First-principles data

| formula | symmetry | system | functional | remark | result |
|---|---|---|---|---|---|
| AgIn<sub>16</sub>Ge<sub>16</sub>Te<sub>47</sub> | P1, No. 1 | - | r2SCAN+rVV10 | - | ρ<sub>calc</sub> 5.98 g/cm^3; energy above the convex hull of competing phases 20 meV per atom; atomization energy per atom 3.10 eV per atom; Fermi-level density of states 0.11 per eV per atom |
| Zr3N2 | R-3c | (11-26) surface | DFT-r2SCAN | - | surface energy 2.18 J/m2 |
| elpasolite-type (NH<sub>4</sub>)<sub>2</sub>NaGaF<sub>6</sub> | - | - | r2SCAN+rVV10 | - | total magnetic moment per atom 0.00 Bohr magnetons per atom |
| FeAg<sub>24</sub>Sn<sub>7</sub> | Imm2, No. 44 | - | DFT-r2SCAN | - | E<sub>f</sub> 0.06 eV per atom |
| TlCuPS<sub>3</sub> | P2<sub>1</sub>/c, No. 14 | - | DFT-HSE06 | - | calculated E<sub>g</sub> (direct) 3.02 eV; calculated band gap with SOC 2.66 eV |
| Ca<sub>3</sub>PdV<sub>4</sub>(PO<sub>4</sub>)<sub>8</sub> | C2/m, No. 12 | - | r2SCAN+U | - | calculated energy band gap 1.38 eV |
| KTP-type KSnO(AsO<sub>4</sub>) | - | - | DFT-HSE06 | - | calculated E<sub>g</sub> (direct) 4.31 eV; calculated band gap with SOC 4.31 eV; ρ<sub>calc</sub> 4.16 g/cm^3; energy above the convex hull of competing phases -17 meV per atom |
| SrAgSb | P6<sub>3</sub>/mmc, No. 194 | (10-13)-oriented surface | DFT-r2SCAN | - | surface energy 0.72 J/m2 |
| Zr<sub>3</sub>Sn | Pm-3m, No. 221 | - | DFT-r2SCAN | - | rigidity modulus 41 GPa; elastic modulus 109 GPa |
| NiPdGe | P4/nmm, No. 129 | (112)-oriented surface, nonmagnetic calculation | DFT-r2SCAN | - | surface energy 1.48 J/m2 |
| CoNiSi4 | P4/mmm | (101) surface, no spin | DFT-r2SCAN | - | work function 5.00 eV |
| HfSbTe | Immm | - | DFT-HSE06 | - | calculated energy band gap 0.00 eV |
| CaCo<sub>3</sub>O(PO<sub>4</sub>)<sub>3</sub> | P2<sub>1</sub>/m, No. 11 | - | r2SCAN+U | - | maximum local moment m<sub>max</sub> 3.02 μ_B; saturation magnetization 0.00 T |
| Cu<sub>54</sub>Au<sub>11</sub> | P-6, No. 174 | (10-10)-oriented surface | DFT-r2SCAN | - | r2SCAN molecular adsorption energy of H<sub>2</sub>O -0.50 eV |
| MgMo2O7 | P21/c | interstitial Mn | DFT-r2SCAN | may include the filling of a band, with the framework broken | Mn–host binding energy for a single guest atom -0.20 eV |
| BiSc3S6 | P21/m | - | DFT-HSE06 | - | calculated E<sub>g</sub> (direct) 2.45 eV; calculated band gap with SOC 1.99 eV |
| Ba<sub>8</sub>Sr<sub>7</sub>Bi<sub>8</sub>In<sub>8</sub>IrO<sub>48</sub> | P1, No. 1 | - | DFT-PBEsol | - | ρ<sub>calc</sub> 7.34 g/cm^3; energy above the convex hull of competing phases 53 meV per atom; Fermi-level density of states 0.05 per eV per atom |
| HfTaN | P4/nmm, No. 129 | - | DFT-r2SCAN | - | rigidity modulus 124 GPa; elastic modulus 317 GPa |
| MnFe2Ga3 | Cmmm | (131) surface | RPBE | - | RPBE adsorption energy of C 2.83 eV |
| CaZr<sub>7</sub>Ta<sub>8</sub>C<sub>16</sub> | P-1, No. 2 | - | DFT-r2SCAN | - | bulk modulus B<sub>0</sub> 271 GPa |
| BiMg<sub>2</sub>O<sub>2</sub>(PO<sub>4</sub>) | Cmcm, No. 63 | - | DFT-r2SCAN | - | equilibrium crystal shape (ECS) elongation 1.21; flatness of the equilibrium crystal shape 1.03; area fraction of the dominant facet family in the Wulff shape 61 %; Wulff-shape surface energy Σγ_hkl A<sub>hkl</sub>/ΣA_hkl 0.90 J/m2; energy of formation for a particle 5 nanometres in size -2.413 eV per atom; equilibrium morphology sphericity 0.91 |
| Sn<sub>2</sub>(BF<sub>4</sub>)F<sub>3</sub> | Pnma, No. 62 | - | r2SCAN+rVV10 | - | hole polaron level depth (ε<sub>pol</sub> − E<sub>VBM</sub>) 3.08 eV; energy gain upon hole self-trapping 1.244 eV |
| Y4InN3 | P63/mmc | (10-12) surface | DFT-r2SCAN | - | surface energy 1.41 J/m2 |
| MnNi7 | Fm-3m | interstitial Cl | DFT-r2SCAN | - | Cl–host binding energy for a single guest atom -4.29 eV; relaxation volume of one Cl interstitial 21.4 Å3; change in total magnetic moment of the cell on adding one Cl atom 0.27 μ_B |